PtSe2I6 in P-1, no. 2; rVV10; bulk modulus K 17 GPa
Ti2Sn in P63/mmc; PET-OMAD-S (machine-learned potential); bulk modulus K 114 GPa
Ru2TiY in P4/mmm, no. 123; PBEsol; bulk modulus K 167 GPa
PbHg3S3Te in Pmn21, no. 31; PBEsol; bulk modulus K 30 GPa
InNiRuSc in F-43m, no. 216; HSE06; bulk modulus K 151 GPa
Cu5Sr in F-43m, no. 216; PBEsol; bulk modulus K 94 GPa
Rb2K3AgO2Te in Pmm2; MACE-MPA-0 (machine-learned potential); bulk modulus K 22 GPa
K3SH in Pm-3m, no. 221; r2SCAN; bulk modulus K 20 GPa
BaGa2SiN4 in I-42m; PET-MAD-S 1.6 (machine-learned potential); bulk modulus K 146 GPa
GaCuAu4 in Cmmm, no. 65; PBEsol; bulk modulus K 158 GPa
Hg3CdS3Te in R3m, no. 160; Stillinger-Weber (force field); bulk modulus K 59 GPa
Zn2W2Nb3Ta in I4mm, no. 107; PET-OMat-S (machine-learned potential); bulk modulus K 176 GPa
GaAlIn2B2Sb6 in P1, no. 1; PBEsol; bulk modulus K 59 GPa
AlBaLiSb2 in I-4m2, no. 119; PBEsol; bulk modulus K 41 GPa
HgInBr in F-43m; PBEsol; bulk modulus K 21 GPa
LuLiS2 in P-3m1, no. 164; SevenNet-0 (machine-learned potential); bulk modulus K 45 GPa